Simulation summary

Crystal, Space group, Theory, Result
As₄Ba₄Si, P4̄3n, r²SCAN+SOC, valence-band spin splitting 0.00 meV; conduction band spin-splitting energy 0.00 meV
lanthanum gallium selenide LaGaSe₂, Cm, r²SCAN+SOC, valence-band spin splitting 0.00 meV; valence-band linear Rashba/Dresselhaus spin-splitting coefficient 0.20 eV Å; conduction band spin-splitting energy 2 meV
InPTe₄, P4̄2c, r²SCAN+SOC, valence-band spin splitting 110 meV; valence-band linear Rashba/Dresselhaus spin-splitting coefficient 0.49 eV Å; conduction band spin-splitting energy 0.00 meV; spin-splitting strength α in the conduction band 0.09 eV Å
yttrium osmium chloride Y₄OsCl₄, C2/c, r²SCAN+SOC, valence-band spin splitting 0.00 meV; valence-band linear Rashba/Dresselhaus spin-splitting coefficient 0.00 eV Å; conduction band spin-splitting energy 0.00 meV; spin-splitting strength α in the conduction band 0.00 eV Å